First-principles data

Q: What does PBEsol give for the Ni2AcB2 (112) surface (I4/mmm, No. 139) (without spin polarization)?
A: The specific surface energy is 1.59 J m-2.

Task: estimate the r2SCAN+rVV10 result for the (001) surface of NaLa2Ti6Bi10 (Fmmm).
Answer: specific surface energy 0.18 J m-2

Q: What does PBEsol give for the SnGa2Co2Ge (0001) surface (R3m, No. 160) (without spin polarization)?
A: The specific surface energy is 0.90 J m-2.

Task: estimate the r2SCAN result for the gamma2-Zn3Au (110) surface.
Answer: specific surface energy 1.00 J m-2